Computed values

compound  symmetry  functional  enthalpy of formation [eV per atom]
ordered In0.25Ga0.75As  Pm-3m, No. 221  PBEsol  -0.01